First-principles data

compound; space group; functional; remark; result
HgGeMoBr₆; C2/m; r²SCAN+rVV10; -; "largest atomic moment 2.15 μB; magnetisation 0.00 T; lead of parallel spins over the best other order -17 meV per magnetic atom"
FeCu₃O₃; Pca2₁; r²SCAN+U; -; "largest atomic moment 3.67 μB; magnetisation 0.00 T; lead of parallel spins over the best other order -160 meV per magnetic atom"
AlWCa₂; P2/m; r2SCAN meta-GGA; -; "largest atomic moment 0.08 μB; magnetisation 0.00 T; size of the spin polarisation at Fermi level 3 %; lead of parallel spins over the best other order 37 meV per magnetic atom"
CoMnNb; Cmcm; r2SCAN meta-GGA; -; "largest atomic moment 2.79 μB; magnetisation 0.98 T; size of the spin polarisation at Fermi level 27 %; lead of parallel spins over the best other order 17 meV per magnetic atom"
CrTi₂Ge; F-43m; r2SCAN meta-GGA; -; "largest atomic moment 2.98 μB; magnetisation 0.00 T; size of the spin polarisation at Fermi level 100 %"
IrCuO₃; Cmmm; r2SCAN meta-GGA; the magnetic order is undecided; "largest atomic moment 0.29 μB; magnetisation 0.07 T; size of the spin polarisation at Fermi level 30 %"
V6InSn; P4/mmm; r2SCAN meta-GGA; -; "largest atomic moment 1.98 μB; magnetisation 0.00 T; size of the spin polarisation at Fermi level 0.00 %"
Re₈La₄SrBaO₂₄; Pm; HSE06 hybrid DFT; -; "largest atomic moment 1.20 μB; magnetisation 0.00 T"
ZrCu₂O₃; P-1; r2SCAN meta-GGA; -; "largest atomic moment 0.60 μB; magnetisation 0.00 T; size of the spin polarisation at Fermi level 0.00 %; lead of parallel spins over the best other order -24 meV per magnetic atom"
Cr₆C; P2₁/m; r2SCAN meta-GGA; -; "largest atomic moment 2.73 μB; magnetisation 0.00 T; size of the spin polarisation at Fermi level 0.00 %; lead of parallel spins over the best other order -280 meV per magnetic atom"
lithium nickel dioxide; I4₁/a; HSE06 hybrid DFT; -; "largest atomic moment 0.86 μB; magnetisation 0.00 T; lead of parallel spins over the best other order -1 meV per magnetic atom"
Ti₃O₄; P4₂/mnm; r²SCAN+U; -; "largest atomic moment 0.79 μB; magnetisation 0.00 T"